{"formula": "Se1 Te1 W1", "sg": "P6₃mc, hexagonal", "xc": "HSE06@PBE", "calculated smallest direct gap [eV]": 1.860}
{"formula": "ordered MoSe₀.₂₅Te₁.₇₅", "sg": "P3m1, trigonal", "case": "+1% uniaxial strain along [1-100]", "xc": "LDA", "calculated smallest direct gap [eV]": 0.586}
{"formula": "HfSi3O8", "sg": "P3", "case": "at 1.5 GPa", "xc": "LAK", "calculated smallest direct gap [eV]": 5.263}
{"formula": "Al1 In2 O6 Sc1", "sg": "P6̄m2, hexagonal", "xc": "LDA", "calculated smallest direct gap [eV]": 2.533}